Computed values

When an O atom (neighbours Ga at 1.85 Å (which has 4 O), Ga at 1.90 Å (4 O), In at 2.08 Å (5 O); 2.53 Å from the defect) at an O vacancy holding one H (charge +1; as H on metal; the missing O was bonded to 1 In and 2 Ga; nearest metals Ga at 1.5 Å, Ga at 2.0 Å, In at 2.5 Å, In at 3.2 Å and Ga at 3.6 Å) in a-InGaZnO4 (cooling rate 3 K/ps) is calculated with r2SCAN ΔSCF (remark: not checked against measurements; a learned potential made the glass; includes a lasting rearrangement of the glass; without the cell's charged background, about 0.2 eV higher per unit of positive charge), the O 1s core-level binding energy shift relative to the O average in the defect-free film is 0.89 eV.